Relaxed structures from a DFT study of Au on Ge's site in GeO2 (P42/mnm)

They can include metastable forms, forms that only their symmetry keeps from distorting, and reference structures, such as a clean host or a free molecule. Many lattices were held, and may come from another functional. Learned potentials proposed many of the starting structures, and made any amorphous part.

A supercell with the defect (1 Au, 47 Ge and 96 O atoms, charge -1, net moment 2 μB), relaxed in HSE06:
144
Lattice="0 8.8233 8.6103 8.8233 0 -8.6103 0 8.8233 -8.6103" pbc="T T T"
O 7.455 7.455 -14.337
O 7.975 5.273 -12.917
Ge 6.62 6.62 -12.913
O 5.273 7.975 -12.917
O 7.968 9.679 -12.872
Ge 6.614 11.033 -12.906
Ge 8.816 4.414 -11.483
O 7.469 7.469 -11.468
Ge 4.413 8.816 -11.483
O 5.763 10.174 -11.475
O 7.473 11.883 -11.475
O 3.572 9.68 -10.056
O 5.269 12.378 -10.056
O 7.967 14.075 -10.055
O 7.964 5.265 -10.041
Ge 6.615 6.616 -10.043
O 5.265 7.964 -10.04
O 7.968 9.679 -10.034
Ge 6.612 11.035 -10.043
O 7.482 3.041 -8.611
Ge 4.412 4.412 -8.61
Ge 8.822 4.401 -8.611
O 5.761 5.761 -8.61
O 3.04 7.482 -8.61
O 7.47 7.47 -8.61
Ge 4.401 8.822 -8.61
O 5.761 10.176 -8.611
O 7.47 11.885 -8.61
Ge 6.618 2.205 -7.154
O 5.264 3.559 -7.177
O 3.559 5.265 -7.178
O 7.964 5.265 -7.18
Ge 2.205 6.618 -7.154
Ge 6.615 6.616 -7.178
O 5.265 7.964 -7.18
O 3.572 9.68 -7.165
O 7.968 9.679 -7.186
Ge 6.612 11.035 -7.178
Ge 2.234 11.058 -7.165
O 5.269 12.378 -7.165
O 7.967 14.075 -7.165
Ge 6.589 15.413 -7.165
O 7.912 0.912 -6.976
O 0.911 7.911 -6.976
O 7.469 7.469 -5.753
O 5.719 1.383 -5.714
O 3.06 3.061 -5.74
O 7.44 3.104 -5.714
Ge 4.412 4.412 -5.737
Ge 8.816 4.413 -5.738
O 1.383 5.719 -5.714
O 5.763 5.763 -5.74
O 3.104 7.44 -5.714
Ge 0 8.823 -5.688
Ge 4.413 8.816 -5.738
O 1.369 10.192 -5.726
O 5.763 10.174 -5.745
O 3.069 11.893 -5.732
O 7.472 11.883 -5.745
Ge 4.412 13.235 -5.739
O 5.754 14.577 -5.731
O 5.262 3.561 -4.3
O 3.561 5.262 -4.3
O 7.975 5.273 -4.304
Ge 2.21 6.614 -4.296
Ge 6.62 6.62 -4.308
O 0.856 7.967 -4.261
O 5.273 7.975 -4.304
O 3.55 9.672 -4.306
O 7.968 9.679 -4.349
Ge 2.203 11.027 -4.302
Ge 6.614 11.033 -4.315
O 0.848 12.373 -4.307
O 5.262 12.384 -4.311
O 3.561 14.086 -4.311
O 3.069 3.07 -2.879
Ge 4.412 4.412 -2.871
O 1.351 5.763 -2.865
O 5.753 5.753 -2.879
O 3.06 7.473 -2.865
O 7.455 7.455 -2.884
Ge 4.41 8.831 -2.873
O 1.355 10.178 -2.858
O 5.719 10.206 -2.896
O 3.06 11.884 -2.871
O 7.44 11.928 -2.896
Ge 0.007 13.233 -2.873
Ge 4.412 13.235 -2.874
O 1.383 14.542 -2.896
O 5.763 14.586 -2.871
O 3.104 16.264 -2.896
Ge 0 8.823 -2.846
O 7.912 9.735 -1.635
O 0.912 16.734 -1.635
Ge 6.619 11.028 -1.456
Ge 2.205 15.441 -1.456
Ge 2.234 2.235 -1.445
O 0.856 3.572 -1.445
O 3.554 5.269 -1.445
Ge 2.212 6.612 -1.433
Ge 6.589 6.589 -1.445
O 0.855 7.968 -1.424
O 5.251 7.967 -1.445
O 3.558 9.683 -1.43
Ge 2.208 11.031 -1.433
O 0.859 12.381 -1.43
O 5.264 12.382 -1.433
O 3.559 14.088 -1.433
Au 0 0 0
O 1.461 1.46 0
O 3.104 3.104 0
Ge 4.412 4.412 0
O 5.719 5.719 0
O 1.353 5.761 0
O 7.363 7.363 0
O 3.062 7.471 0
Ge 0 8.823 0
Ge 4.422 8.825 0
O 1.354 10.177 0
O 5.783 10.165 0
O 3.062 11.885 0
Ge 0.001 13.245 0
O 1.341 14.606 0
O 0.856 3.571 1.445
O 3.554 5.269 1.445
Ge 2.212 6.612 1.433
O 0.855 7.968 1.424
O 5.251 7.967 1.445
O 3.558 9.683 1.43
Ge 2.208 11.031 1.433
O 0.859 12.381 1.43
Ge 0 8.823 2.847
O 1.351 5.763 2.865
O 3.06 7.473 2.865
Ge 4.41 8.831 2.873
O 1.355 10.178 2.858
Ge 0.007 13.233 2.872
Ge 2.209 6.614 4.296
O 0.856 7.967 4.261
O 3.55 9.672 4.307
Ge 2.203 11.027 4.302
O 0.848 12.373 4.306
Ge 0 8.823 5.688
O 1.369 10.192 5.726

A supercell with the defect (1 Au, 47 Ge and 96 O atoms, charge -1), relaxed in HSE06:
144
Lattice="0 8.8233 8.6103 8.8233 0 -8.6103 0 8.8233 -8.6103" pbc="T T T"
O 7.464 7.45 -14.331
Ge 8.775 8.872 -14.29
Ge 6.619 6.618 -12.911
O 5.294 7.99 -12.924
O 7.951 9.7 -12.831
Ge 8.822 4.409 -11.48
O 7.47 7.465 -11.466
Ge 4.413 8.807 -11.487
Ge 8.817 8.83 -11.452
O 5.745 10.188 -11.461
O 7.455 11.905 -11.461
O 3.558 9.669 -10.058
O 7.982 14.092 -10.058
O 7.966 5.26 -10.041
Ge 6.617 6.614 -10.043
O 5.268 7.966 -10.04
O 7.967 9.683 -10.027
Ge 6.607 11.039 -10.036
O 5.256 12.386 -10.043
O 7.478 3.042 -8.597
Ge 4.412 4.411 -8.611
Ge 8.818 4.398 -8.607
O 5.764 5.76 -8.61
O 3.036 7.483 -8.624
O 7.468 7.471 -8.61
Ge 4.397 8.818 -8.614
O 1.415 10.233 -8.61
O 5.76 10.175 -8.606
O 7.467 11.89 -8.606
O 5.749 14.568 -8.61
O 5.25 3.568 -7.176
O 3.551 5.276 -7.179
O 7.971 5.273 -7.181
Ge 2.19 6.633 -7.184
Ge 6.614 6.617 -7.178
O 5.255 7.962 -7.18
O 3.568 9.684 -7.172
O 7.972 9.678 -7.185
Ge 2.216 11.046 -7.161
Ge 6.617 11.029 -7.174
O 5.27 12.372 -7.173
O 7.967 14.084 -7.172
Ge 6.601 15.431 -7.161
Ge 6.599 2.224 -7.117
O 0.847 7.971 -7.048
O 7.834 0.996 -6.828
O 7.461 7.474 -5.755
O 5.651 1.434 -5.679
O 3.055 3.067 -5.74
O 7.385 3.177 -5.679
Ge 4.398 4.426 -5.734
Ge 8.807 4.413 -5.734
O 1.352 5.761 -5.738
O 5.761 5.763 -5.74
O 3.057 7.475 -5.738
Ge 4.409 8.821 -5.741
O 1.379 10.178 -5.721
O 5.774 10.164 -5.741
O 3.07 11.889 -5.736
O 7.478 11.877 -5.741
Ge 4.426 13.221 -5.742
O 5.763 14.572 -5.736
Ge 6.595 2.229 -4.28
O 0.855 3.563 -4.309
O 5.236 3.582 -4.285
O 3.542 5.285 -4.305
O 7.994 5.298 -4.296
Ge 2.19 6.634 -4.307
Ge 6.618 6.619 -4.309
O 0.836 7.983 -4.276
O 5.256 7.964 -4.31
O 3.567 9.682 -4.301
O 7.987 9.664 -4.334
Ge 2.205 11.028 -4.301
Ge 6.633 11.013 -4.303
O 0.829 12.349 -4.314
O 5.281 12.361 -4.306
O 3.587 14.064 -4.326
O 7.968 14.084 -4.301
Ge 2.228 15.417 -4.331
O 3.06 3.074 -2.874
Ge 4.397 4.426 -2.868
O 1.345 5.77 -2.869
O 5.753 5.758 -2.874
O 3.049 7.483 -2.869
O 7.444 7.469 -2.89
Ge 4.414 8.825 -2.87
O 1.362 10.173 -2.856
O 5.766 10.171 -2.873
O 3.062 11.883 -2.871
O 7.471 11.885 -2.873
Ge 0.016 13.233 -2.877
Ge 4.426 13.221 -2.876
O 1.438 14.469 -2.932
O 5.768 14.58 -2.871
O 3.172 16.213 -2.931
O 0.988 16.649 -1.783
O 7.977 9.675 -1.562
Ge 2.224 15.422 -1.494
Ge 2.222 2.216 -1.449
O 0.856 3.563 -1.439
O 3.553 5.275 -1.438
Ge 2.206 6.618 -1.436
Ge 6.607 6.601 -1.45
O 0.851 7.968 -1.425
O 5.255 7.962 -1.439
O 3.568 9.685 -1.43
Ge 2.209 11.03 -1.432
Ge 6.634 11.013 -1.426
O 0.852 12.374 -1.429
O 5.272 12.37 -1.431
O 3.573 14.078 -1.435
Au 0 0 0
O 3.074 3.079 0
Ge 4.412 4.412 0
O 1.355 5.756 -0.004
O 7.409 7.413 0
O 3.063 7.472 -0.004
Ge 0 8.823 0
Ge 4.425 8.829 0.003
O 1.356 10.175 0
O 5.787 10.164 0.013
O 3.059 11.887 0
Ge 0.005 13.249 -0.004
O 1.345 14.605 -0.013
O 0.841 3.554 1.447
O 3.567 5.261 1.433
Ge 2.216 6.608 1.425
O 0.856 7.963 1.417
O 5.265 7.978 1.447
O 3.555 9.68 1.429
Ge 2.206 11.033 1.432
O 0.857 12.387 1.43
Ge 0.006 8.817 2.842
O 1.368 5.742 2.851
O 3.077 7.459 2.851
Ge 4.409 8.84 2.877
O 1.353 10.182 2.856
Ge 0.002 13.238 2.869
O 0.872 7.947 4.221
O 3.529 9.656 4.314
Ge 2.204 11.029 4.301
Ge 0.049 8.775 5.68
O 1.359 10.197 5.721
